Computed values

Task: estimate the r2SCAN result for a (100)-oriented surface of NaCl-type barium polonide.
Answer: surface energy 0.27 J/m^2

Task: estimate the PBEsol result for NiAs-type scandium monotelluride.
Answer: ρ(300 K) for 8 nm × 8 nm wire 45.8 μΩ·cm

Q: What does the Bethe-Salpeter equation for an X-ray absorption spectrum (on r2SCAN's bands) give for tetragonal Bi<sub>2</sub>ClNdO<sub>4</sub> (P4/mmm)?
A: The BSE absorption cross-section at the first Cl K-edge peak is 0.20 Mb.

Task: estimate the r2SCANh result for rhombohedral BiLi<sub>7</sub>O<sub>6</sub> (R3).
Answer: magnetic moment 0.00 μB/atom